Benchmark for LuAlO3 (P63/mmc)

### Lattice constant a
| source | value | notes |
|---|---|---|
| DFT-PBE | 3.385 Å | calculated |
| DFT-PBEsol | 3.369 Å | calculated |
| DFT-r2SCAN | 3.376 Å | calculated |
| measured | 3.614 Å | - |

### Lattice constant c
| source | value | notes |
|---|---|---|
| DFT-PBEsol | 11.49 Å | calculated |
| DFT-PBE | 11.5 Å | calculated |
| DFT-r2SCAN | 11.49 Å | calculated |
| measured | 10.5 Å | - |